DFT results

When the reaction ScCp2Cl(g) + 11/2 [AlH(CH3)2]2(g) → Al3Sc(s) + 2 AlCp(g) + 5 Al(CH3)3(g) + AlCl(g) + 2 H2(g) + 7 CH4(g) is calculated with ωB97M(2) with measured sublimation enthalpies and rev-vdW-DF2's formation energy of the solid (remark: the same calculation in ωB97M-V missed its lab check), the enthalpy change of the reaction at 298 K is 3.62 eV.